First-principles data

r2SCAN gives MgAg2GeTe4 [I-42m] a lattice thermal conductivity along the most conductive direction at 300 K (BTE, r2SCAN) of 1.23 W/(m·K) and a lattice thermal conductivity enhancement on isotopic purification at 300 K (r2SCAN) of 1.0 %.
r2SCAN gives monoclinic hafnium oxide a lattice thermal conductivity along the most conductive direction at 300 K (BTE, r2SCAN) of 13.86 W/(m·K).
r2SCAN gives ZnTiN2 [Pna21] a lattice thermal conductivity along the most conductive direction at 300 K (BTE, r2SCAN) of 24.95 W/(m·K).
r2SCAN gives orthorhombic iron disilicide a lattice thermal conductivity along the most conductive direction at 300 K (BTE, r2SCAN) of 27.23 W/(m·K) and a fraction of bulk lattice thermal conductivity retained at a grain size of 50 nm at 300 K (r2SCAN) of 49 %.
r2SCAN gives spinel manganese thiochromite (temperature: 300) (remark: without scattering by spins) a lattice thermal conductivity along the most conductive direction at 300 K (BTE, r2SCAN) of 18.24 W/(m·K), a κL (avg., isotopically pure, 300 K, r2SCAN-BTE) of 18.40 W/(m·K), a lattice thermal conductivity κa at 300 K from r2SCAN BTE calculations of 18.24 W/(m·K), a lattice thermal conductivity along the b axis at 300 K (BTE, r2SCAN) of 18.24 W/(m·K) and a lattice thermal conductivity along the c axis at 300 K (BTE, r2SCAN) of 18.24 W/(m·K).
r2SCAN gives chalcopyrite silver indium sulfide a lattice thermal conductivity along the most conductive direction at 300 K (BTE, r2SCAN) of 1.00 W/(m·K).
r²SCAN+rVV10 predicts that chalcopyrite BeSnAs2 [I-42d] has a lattice thermal conductivity along the most conductive direction at 300 K (BTE, r2SCAN) of 26.34 W/(m·K).
r2SCAN predicts that stannite InZn2CuSe4 has a lattice thermal conductivity along the most conductive direction at 300 K (BTE, r2SCAN) of 8.24 W/(m·K).
r2SCAN predicts that Pt2Se3 [C2/m] (temperature: 300) (remark: without scattering by electrons; metallic, and in good metals electrons carry most of the heat; the lattice part leaves out scattering by electrons, so may be too high) has a lattice thermal conductivity along the most conductive direction at 300 K (BTE, r2SCAN) of 1.70 W/(m·K), a κL (avg., isotopically pure, 300 K, r2SCAN-BTE) of 1.20 W/(m·K), a lattice thermal conductivity κa at 300 K from r2SCAN BTE calculations of 0.86 W/(m·K), a lattice thermal conductivity along the b axis at 300 K (BTE, r2SCAN) of 1.70 W/(m·K) and a lattice thermal conductivity along the c axis at 300 K (BTE, r2SCAN) of 0.82 W/(m·K).
r2SCAN gives TaNdCa2O6 [P2_1] (temperature: 300) a lattice thermal conductivity along the most conductive direction at 300 K (BTE, r2SCAN) of 2.23 W/(m·K), a κL (avg., isotopically pure, 300 K, r2SCAN-BTE) of 2.16 W/(m·K), a four-phonon scattering rate of heat-carrying phonons normalized to their total rate at 300 K (Boltzmann equation, r2SCAN functional) of 16.5 %, a Λ at κ_cum/κL = 0.5 (r2SCAN phonon BTE, 300 K) of 29.8 nm, a lattice thermal conductivity κa at 300 K from r2SCAN BTE calculations of 2.09 W/(m·K) and a lattice thermal conductivity along the b axis at 300 K (BTE, r2SCAN) of 2.23 W/(m·K).
r2SCAN gives Zn6VO4(PO4)3 [P1] a lattice thermal conductivity along the most conductive direction at 300 K (BTE, r2SCAN) of 2.61 W/(m·K).
r2SCAN predicts that β-strontium orthosilicate [P2_1/c] has a lattice thermal conductivity along the most conductive direction at 300 K (BTE, r2SCAN) of 2.36 W/(m·K).